amorphous InGaZnO$_{4}$ quenched at 3 K/ps, O atom (of a hydroxyl; neighbours Zn at 2.07 Å (which has 4 O), In at 2.22 Å (6 O), In at 2.29 Å (6 O); H at 0.975 Å; 0.97 Å from the defect) at interstitial H (charge -1; as a hydroxyl; nearest metals Zn at 2.3 Å, Zn at 2.5 Å, In at 2.6 Å, In at 2.6 Å and Ga at 3.0 Å)
functional: HSE06 ΔSCF on r²SCAN geometries
remark: a learned potential made the glass; it may ionize in a larger cell; metals trap two of the electrons, and in HSE06 such forms are almost never as stable as charge +1; without the cell's charged background, about 0.2 eV higher per unit of positive charge
O 1s BE shift vs. mean O BE of the defect-free film: 1.97 eV